Computed values

r²SCAN gives a neutral S vacancy in Mg4ZnS5 [I-4] (S-rich) a formation energy of 4.52 eV.
r²SCAN gives a neutral silver monovacancy (V_Ag) in Ag₂HgGeS₄ [I4̄2m, No. 121] (Ag-rich) a formation energy of 0.76 eV.
r2SCAN+rVV10 gives a neutral cadmium monovacancy (V_Cd) in CdInSbTe [Pmm2, No. 25] (Cd-rich) a formation energy of 1.71 eV.
r²SCAN predicts that a neutral O vacancy in cubic perovskite BaMoO3 [Pm-3m] (O-rich) has a formation energy of 5.76 eV.
r2SCAN+rVV10 gives a neutral tellurium monovacancy (V_Te) in Cd₃GaSbTe₃ [R3m, No. 160] (Te-rich) a formation energy of 2.56 eV.
HSE gives a neutral oxygen monovacancy (V_O) in ScCrTeO₆ [P3̄1c, No. 163] (O-rich) a formation energy of 3.35 eV.
r2SCAN+rVV10 predicts that a neutral Se vacancy in Sn3SbSe6 [P21/m] (Se-rich) has a formation energy of 0.77 eV.
r²SCAN gives a neutral Cu vacancy in KCu2S3 [Cmcm] (Cu-rich) a formation energy of 1.11 eV.
r²SCAN gives a neutral zinc monovacancy (V_Zn) in ordered Cd₀.₇₅Zn₀.₂₅Se [P4̄3m, No. 215] (Zn-rich) a formation energy of 3.89 eV.
r²SCAN gives a neutral manganese monovacancy (V_Mn) in PrMn₂Ge₂ [I4/mmm, No. 139] (Mn-rich) a formation energy of 1.32 eV.
r2SCAN+rVV10 predicts that a neutral copper monovacancy (V_Cu) in Li₄CuAgGe₂ [I4̄2d, No. 122] (Cu-rich) has a formation energy of 0.95 eV.
r²SCAN gives a neutral sulfur monovacancy (V_S) in ordered GeSe₀.₂₅S₀.₇₅ [P1̄, No. 2] (S-rich) a formation energy of 2.40 eV.